Computed values

(323) twin boundary in θ-CuAl2; LAK + Landauer transport (remark: the same calculation in r2SCAN missed its lab check on pure metals' clean boundaries; may include another fault beside the boundary); specific resistance: 1.19 fΩ m²; mean electron reflection probability: 53.2 %; Landauer conductance per area: 0.4452 ×10¹⁵ S/m²
Y–W pair (neutral atoms, isolated), spin-polarized (unrestricted), lowest state found; scalar-relativistic r2SCAN; expectation value of S² (0.35 Å apart): 3.78; expectation value of S² (0.4 Å apart): 0.76; expectation value of S² (0.45 Å apart): 0.75; expectation value of S² (0.5 Å apart): 0.76; expectation value of S² (0.6 Å apart): 0.76; expectation value of S² (0.7 Å apart): 0.75
Si0.5Ge0.5(100)-(2×1), with one F on each dimer atom, etch step (*Si)2SiF2 + HF(g) → (*Si)SiF3 + *SiH (HF breaking the Si-Si back bond; once the site has reacted with 1 F2), at the Si that starts bonded to F at 1.59, F at 1.59, Si at 2.33 and Si at 2.34 Å, whose 2.34 Å bond breaks, 1.22 nm² cell; r2SCAN+rVV10 (remark: one random arrangement of the alloy); Si-F distance at the transition state (a bond that the reaction forms): 1.79 Å; Si-H distance at the transition state (a bond that the reaction forms): 1.91 Å; F-H distance at the transition state (a bond that the reaction breaks): 1.09 Å; Si-Si distance at the transition state (a bond that the reaction breaks): 2.87 Å; lower bound on the transition state's imaginary frequency: 645 cm-1
a-SiO<sub>2</sub> (4.1 F/nm²), surface Si atom (bonded to 3 O, and to Cl of the adsorbate; 3.4 Å below the adsorbate-free surface's top heavy atom) beside reacted BCl3 (split into BCl2 (on O) and Cl (on Si)), surface coverage 0.69 nm⁻²; r2SCAN ΔSCF on r2SCAN+rVV10 geometries (remark: its lab check passed, but had no case like this; one small patch, and a learned potential made the glass; the surface is metastable, as it has a lower form; other products may be lower); core-level Si 2p3/2 binding energy (from the vacuum level of the adsorbate-free surface, calibrated to one measured line): 109.41 eV; core-level Si 2p3/2 binding-energy shift (relative to the substrate's own line): -0.10 eV; initial-state part of the Si 2p3/2 shift (relative to the substrate's own line): 0.12 eV; final-state (screening) part of the Si 2p3/2 shift (relative to the substrate's own line): -0.22 eV
surface reaction CHCHC(a) → CHCC(a) + H(a) on the N termination of ε-TaN(10-11); harmonic transition-state theory on rev-vdW-DF2 (remark: this method missed its lab check on barriers; a much lower path may exist); log10 of the forward rate constant in s⁻¹ (200 °C): -3.0; log10 of the forward rate constant in s⁻¹ (300 °C): 0.0; log10 of the forward rate constant in s⁻¹ (400 °C): 2.1; log10 of the backward rate constant in s⁻¹ (300 °C, per site at unit coverages): -4.7
amorphous indium gallium oxide with an atomic In:Ga ratio of 1:1, O atom (bonded to 2 In and 1 Ga at 1.88 to 2.09 Å), undefected host, quenched structure no. 1; r2SCAN with semicore states (remark: such values missed their lab check; a learned potential made the glass; the sign means little, as η is near 1); quadrupole coupling C_Q of ¹⁷O: 4.98 MHz
SiF3CH3 adsorbed on Ru(0001); detailed balance with unit sticking on optB88-vdW//rev-vdW-DF2 (remark: the same calculation in rev-vdW-DF2 missed its lab check on binding energies); log10 of the desorption rate constant in s⁻¹ (200 °C): 11.6; log10 of the desorption rate constant in s⁻¹ (300 °C): 12.2; log10 of the desorption rate constant in s⁻¹ (400 °C): 12.5
Sc<sub>9</sub>Ni<sub>5</sub>Ge<sub>8</sub> (Immm, #71), structure optimized with r2SCAN, axes chosen so that c > b > a; r2SCAN+SOC + Boltzmann transport with a constant mean free path (remark: the same calculation in r2SCAN missed its lab check; a component's sign depends on the scattering that is assumed; may not be converged; so anisotropic that a polycrystal's value can lie far from the mean); ordinary weak-field Hall coefficient at 295 K (negative if electron-like) (field along a): 6.89 ×10⁻¹⁰ m³/C; ordinary weak-field Hall coefficient at 295 K (negative if electron-like) (field along b): -1.34 ×10⁻¹⁰ m³/C; ordinary weak-field Hall coefficient at 295 K (negative if electron-like) (field along c): 1.11 ×10⁻¹⁰ m³/C; ordinary weak-field Hall coefficient at 295 K (negative if electron-like) (averaged over directions): 2.22 ×10⁻¹⁰ m³/C